Calculations on CaHfIrGa (F-43m) with PET-OMat-S+D3(BJ) (machine-learned potential) yield a bulk modulus B of 130 GPa.
Calculations on M-type GdTaO4 (C2/c) with PBEsol+U yield a largest local spin magnetic moment μ_spin of 6.848 Bohr magnetons.
Calculations on a Br atom occupying a Cl lattice site (6-fold site) in Cs2InCl5 (cesium indium chloride) (P4/mmm) (1 out of 20) with DFT-r2SCAN yield a unit cell dimension a of 7.470 Å, a lattice parameter c of 5.252 Å, a ⟨dNN⟩ (dopant site, 2-fold coordination) of 2.726 Å and a relative variation of the volume per atom of 1.410 %.
Calculations on a Cu atom occupying a Ge lattice site (4-fold site) in Sr2Ir4InGe3 (strontium iridium indium germanide) (C222) (1 out of 9) with DFT-r2SCAN yield a unit cell dimension a of 6.031 Å, a b of 6.024 Å, a lattice parameter c of 10.68 Å, a ⟨dNN⟩ (dopant site, 4-fold coordination) of 2.793 Å and a relative variation of the volume per atom of -0.444 %.
With r²SCAN+rVV10, we obtain for a (010)-oriented surface of monoclinic RuP4 (slab thickness = 9.3 Å) an EA of 4.89 eV.
Calculations on intermetallic TiPt7 (C2/m) with optB88-vdW yield a mean density of states in a window of roughly ±0.4 eV centred on EF of 0.843 states/eV per atom.
With DFT-r2SCAN, we obtain for the (100) surface of LuPb2 (I4/mmm) (11.5 Å film) a mean density of states in a window of roughly ±0.2 eV centred on EF of 0.825 states/eV per atom.
Calculations on a (110)-oriented surface of intermetallic Sr2PdAg (P4/mmm) (slab thickness = 7.9 Å) with MVS (remark: doubtful) yield a mean density of states in a window of roughly ±0.2 eV centred on EF of 0.500 states/eV per atom.